2H-MoTe2 (P63/mmc), -0.75% biaxial strain in the (11-20) plane | r2SCAN+rVV10 | reciprocal of the direction-averaged inverse hole effective mass 1.345 m₀ | energy relative to the unstrained structure 0.834 meV/atom | half-trace of the in-plane stress tensor (compression negative) -0.702 GPa
HgCd4S5 (I-4) | DFT-r2SCAN | reciprocal of the direction-averaged inverse hole effective mass 0.294 m₀
tetragonal Sr2Ba2Se3Te (I4/mmm, #139) | TM | reciprocal of the direction-averaged inverse hole effective mass 0.452 m₀
C4H6 (C2/m) | r2SCAN+D3(BJ) (remark: doubtful) | reciprocal of the direction-averaged inverse hole effective mass 1.335 m₀
orthorhombic HfLuNO2 (Imma, #74) | DFT-PBEsol | reciprocal of the direction-averaged inverse hole effective mass 0.343 m₀ | optical transition energy (median) 6.213 eV
monoclinic PbHgMg4Se4Te2 (Cm, #8), (010)-plane biaxial strain: -3% | rSCAN | reciprocal of the direction-averaged inverse hole effective mass 1.249 m₀
HgCoC4N4Se4 (I-4), -1.6% biaxial strain in the (001) plane | DFT-r2SCAN (remark: doubtful: it relaxed to a cell whose proportions differ from the given one's by over 8%) | reciprocal of the direction-averaged inverse hole effective mass 2.281 m₀ | highest spin magnetic moment among all atomic sites 2.475 Bohr magnetons | energy relative to the unstrained structure 0.620 meV/atom | half-trace of the in-plane stress tensor (compression negative) -0.280 GPa
CBr4 (I-42m), at 1 GPa | HISS+SOC (remark: doubtful) | reciprocal of the direction-averaged inverse hole effective mass 1.438 m₀
monoclinic Cd2UO5 (C2/c, #15), +3% (001) biaxial strain, out-of-plane dimension fixed | DFT-r2SCAN | reciprocal of the direction-averaged inverse hole effective mass 2.339 m₀ | energy relative to the unstrained structure 20.82 meV/atom | half-trace of the in-plane stress tensor (compression negative) 7.225 GPa
C16H4Cl4N4 (P-1) | rVV10 (remark: doubtful) | reciprocal of the direction-averaged inverse hole effective mass 1.192 m₀
orthorhombic Pb2SrTe2Se (Immm, #71) | DFT-r2SCAN | reciprocal of the direction-averaged inverse hole effective mass 0.211 m₀ | polycrystalline shear modulus in the Voigt-Reuss-Hill approximation 23.26 GPa | polycrystalline Young's modulus (Hill) 59.00 GPa | Voigt-Reuss-Hill Poisson ratio ν_VRH 0.268 | aggregate compressional wave velocity VP 3.281 km s⁻¹
rhombohedral BaSiF6 (R-3, #148) | DFT-HSE06 (remark: doubtful) | reciprocal of the direction-averaged inverse hole effective mass 5.487 m₀
monoclinic C3BrN (P21/m, #11) | vdW-DF-C09 | reciprocal of the direction-averaged inverse hole effective mass 1.163 m₀
rhombohedral TiLiNaTeO6 (R3, #146) | WC | reciprocal of the direction-averaged inverse hole effective mass 3.729 m₀
orthorhombic C4H10NO5Re (Pca21, #29), pressure: 2 GPa | r2SCAN+D3(BJ) (remark: doubtful) | reciprocal of the direction-averaged inverse hole effective mass 5.421 m₀
triclinic GaSe2 (P1, #1), uniaxially strained by +2.4% along [100], zero transverse strain | DFT-r2SCAN | reciprocal of the direction-averaged inverse hole effective mass 1.551 m₀ | energy relative to the unstrained structure 3.465 meV/atom | uniaxial stress σ (positive in tension) 1.839 GPa
trigonal BiOF (P3m1, #156) | rev-vdW-DF2 | reciprocal of the direction-averaged inverse hole effective mass 1.651 m₀ | optical transition energy (median) 5.612 eV
Cu2GeSSe2 (Cmc21) | DFT-r2SCAN (remark: doubtful) | reciprocal of the direction-averaged inverse hole effective mass 1.056 m₀
zinc-blende CdSe, +2.4% (110) biaxial strain, out-of-plane dimension fixed | DFT-r2SCAN | reciprocal of the direction-averaged inverse hole effective mass 0.228 m₀ | energy relative to the unstrained structure 10.46 meV/atom | half-trace of the in-plane stress tensor (compression negative) 2.541 GPa [measured: unstrained CdSe (P63mc): hole mass 0.6 m_e]
rhombohedral Ca4As2BrI (R-3m, #166) | DFT-PBEsol | reciprocal of the direction-averaged inverse hole effective mass 0.543 m₀ | polycrystalline shear modulus in the Voigt-Reuss-Hill approximation 20.97 GPa | polycrystalline Young's modulus (Hill) 52.27 GPa | c11 70.15 GPa | c12 21.36 GPa
chalcopyrite CdSnP2 (I-42d), +2% biaxial strain in the (100) plane, other dimensions held | DFT-r2SCAN | reciprocal of the direction-averaged inverse hole effective mass 0.137 m₀ | energy relative to the unstrained structure 8.282 meV/atom | half-trace of the in-plane stress tensor (compression negative) 2.636 GPa
rhombohedral In2Zn3Se6 (R3, #146), uniaxial strain ∥ [11-20]: +0.75% | DFT-PBEsol | reciprocal of the direction-averaged inverse hole effective mass 0.297 m₀ | energy relative to the unstrained structure 0.225 meV/atom | uniaxial stress σ (positive in tension) 0.438 GPa
Cd5Hg2S6Se (R3m) | AK13 | reciprocal of the direction-averaged inverse hole effective mass 0.506 m₀
monoclinic C18H12N2Te2 (C2, #5) | r2SCAN+D3(BJ) | reciprocal of the direction-averaged inverse hole effective mass 2.555 m₀
triclinic ZrAg2BaTeS2Se (P1, #1) | DFT-PBEsol (remark: doubtful) | reciprocal of the direction-averaged inverse hole effective mass 0.643 m₀
trigonal SnHf2S3Se3 (P3m1, #156) | TASK | reciprocal of the direction-averaged inverse hole effective mass 0.328 m₀
trigonal W2AlInO8 (P-3m1, #164) | EV93 (remark: doubtful) | reciprocal of the direction-averaged inverse hole effective mass 3.307 m₀
Zn6Hg2S6TeSe (Imm2), -1.6% biaxial strain in the (001) plane | DFT-PBEsol | reciprocal of the direction-averaged inverse hole effective mass 0.218 m₀ | energy relative to the unstrained structure 2.769 meV/atom | half-trace of the in-plane stress tensor (compression negative) -1.208 GPa
Sn2TeO5 (P-421c) | DFT-PBEsol | reciprocal of the direction-averaged inverse hole effective mass 3.238 m₀ | polycrystalline shear modulus in the Voigt-Reuss-Hill approximation 15.85 GPa | polycrystalline Young's modulus (Hill) 38.08 GPa | c11 37.55 GPa | c12 15.29 GPa
tetragonal ZnHg2Mg2Te5 (I-4m2, #119) | DFT-PBEsol | reciprocal of the direction-averaged inverse hole effective mass 0.164 m₀ | polycrystalline shear modulus in the Voigt-Reuss-Hill approximation 14.07 GPa | polycrystalline Young's modulus (Hill) 37.86 GPa | c11 64.80 GPa | c12 23.22 GPa
cubic K3SeO4F (P-43m, #215) | optB88-vdW (remark: doubtful) | reciprocal of the direction-averaged inverse hole effective mass 5.414 m₀
KAlSiO4 (I-4), -1.5% biaxial strain in the (001) plane | DFT (LDA) | reciprocal of the direction-averaged inverse hole effective mass 2.745 m₀ | energy relative to the unstrained structure 2.438 meV/atom | half-trace of the in-plane stress tensor (compression negative) -1.589 GPa